DFT results

a short-circuited Pt(111)/wurtzite Al₀.₆₇Sc₀.₃₃N(0001)/Pt(111) capacitor (8 cation planes thick, ordered alloy with zigzag chains of the rarer cation, fcc Pt strained to fit the film, abrupt single-domain model, polarized from bottom to top, with one added H atom in the bottom electrode, one per 55 Å², neutral cell, planes counted from the interface that the polarization points away from) was studied in r2SCAN+rVV10 (remark: not checked against measurements), where its average atoms-in-molecules (AIM) charge per cation in cation layer 1 equals 2.23 e, its average atoms-in-molecules (AIM) charge per cation in cation layer 2 equals 2.23 e, its average atoms-in-molecules (AIM) charge per cation in cation layer 3 equals 2.23 e, its average atoms-in-molecules (AIM) charge per cation in cation layer 4 equals 2.23 e, its average atoms-in-molecules (AIM) charge per cation in cation layer 5 equals 2.23 e and its average atoms-in-molecules (AIM) charge per cation in cation layer 6 equals 2.23 e. The band of the antisymmetric deformation of CH3 bonded to C (2 modes per cell) at the reacting site after the step O-H* + SiMe3(OEt) → O-SiMe2(OEt)* + CH4 on α-cristobalite SiO₂(101) with a single-silanol density of 4.9 nm⁻² (1.6 nm² supercell) was studied in r2SCAN+rVV10 (remark: not checked against measurements; the product may have lower forms), where its IIR per cell (E ⊥ surface) equals 2.7 km/mol. outdiffusion of atomic oxygen at the aluminum/ruthenium-terminated RuAl(110) surface (adsorbate density 10.5 O nm⁻² (8/cell), subsurface-to-surface path of the weakest-bound atom between its lowest-energy sites, initial depth up to 2.15 Å, remaining adsorbates on the surface) was studied in RPBE + harmonic transition-state theory on rescaled rev-vdW-DF2 geometries and vibrations (remark: not checked against measurements; the saddle leads to a state with another adatom moved), where its base-10 logarithm of the rate constant in s⁻¹ at 200 °C equals 9.2, its base-10 logarithm of the rate constant in s⁻¹ at 300 °C equals 9.8 and its base-10 logarithm of the rate constant in s⁻¹ at 400 °C equals 10.3. Within r2SCAN-D4/SMD//B3LYP-D4, the aqueous cleavage of the Si-Si bond of SiH2F-SiH3 (a cluster model of silicon) by OH⁻ (3 further explicit waters, etchant at 1 mol/L, an alternative to the lowest path found, associative path) (remark: this method missed its lab check; rough, as a constrained structure stands in for a saddle) is found to have a maximum Gibbs energy rise from the reactants or any minimum to a later transition state at 25 °C of 30.8 kJ mol⁻¹. Within LDA, polar orthorhombic (Pca21) ZrO2 with La on 3.12% of the cation sites, Sc on 3.12% of the cation sites and compensating vacancies on 1.56% of the O sites (stress-free, one quasi-random Zr30LaScO63 cell, uniform polarization reversal through the tetragonal structure) (remark: the same calculation in r2SCAN+rVV10 missed its lab check; real films switch at far lower fields) is found to have a theoretical intrinsic coercivity from the steepest slope of the polarization-reversal path, forward of 8.2 MV/cm and an intrinsic coercive field for backward switching, from the steepest slope of the energy path of 6.8 MV/cm. an adsorbed Rh monomer at a type-B step (triangular microfacet) on Pt(111) was studied in transition-state theory on r2SCAN+rVV10 with PBEsol's prefactor (remark: this method missed its lab check on barriers; functionals disagree on its spin; the slab's magnetism may be an artefact), where its k_edge per path for hopping along the step foot (T = 25 °C) equals 14000 s⁻¹, its k_edge per path for hopping along the step foot (T = 100 °C) equals 580000 s⁻¹, its k_edge per path for hopping along the step foot (T = 250 °C) equals 4.2e+07 s⁻¹ and its k_edge per path for hopping along the step foot (T = 400 °C) equals 4.5e+08 s⁻¹. polar orthorhombic (Pca21) ZrO₂ with Y on 6.25% of the cation sites and V on 6.25% of the cation sites (zero stress, single Zr₂₈Y₂V₂O₆₄ SQS cell, homogeneous polarization switching with polar and spacer layers interchanged) was studied in HSE06 on r2SCAN+rVV10 geometries (remark: not checked against measurements; the path passes a structure below both polar states), where its polarization switching barrier equals 10.9 meV per formula unit. Pt on Ge's site in diamond-cubic Ge (space group Fd-3m) (at the measured lattice, charge +1, spin 1/2, about C3v symmetry, nucleus: Ge with 4 Ge at 2.45 Å, 6.14 Å from the atom with the most spin, mean of 3 alike) was studied in HSE06 (remark: sensitive to the k-mesh), where its site spin magnetisation (Voronoi-cell integration) equals 0.025 electrons, its s-orbital spin population in the atom's PAW sphere equals 0.004 electrons, its atomic p spin population ρp (PAW sphere) equals 0.012 electrons and its d-projected spin magnetization within the atom's PAW sphere equals 0.001 electrons.